| compound | case | method | remark | isotropic ²⁹Si hyperfine coupling a [MHz] | axial ²⁹Si hyperfine coupling b (A∥ = a + 2b) [MHz] |
|---|---|---|---|---|---|
| 4H-silicon carbide | substitutional vanadium impurity at the Si site next to interstitial F, 4H polytype, charge -2, spin 1, on the hexagonal site of Si, about Cs symmetry, nucleus: Si with 4 C at 1.84 to 1.89 Å, 3.08 Å from the atom with the most spin, mean of 3 alike | HSE06 | the isotropic part lacks core polarization | -14.8 | -0.83 |
| Si (silicon) | Ge–Cu defect pair (Ge_Si–Cuᵢ), charge 0, spin 1/2, about C2v symmetry, nucleus: Si with 3 Si at 2.35 to 2.38 Å, 1 Ge at 2.44 Å and 1 Cu at 2.45 Å, 2.45 Å from the atom with the most spin, mean of 2 alike | DD-PBE0 on HSE06 geometries | probably depends on the cell's size; the isotropic part lacks core polarization | -25.5 | 0.23 |